Calculated properties

PET-MAD-S 1.6 (machine-learned potential) run on monoclinic Ca₆SeSTe₄ in C2/m finished: V/N = 30 Å^3/atom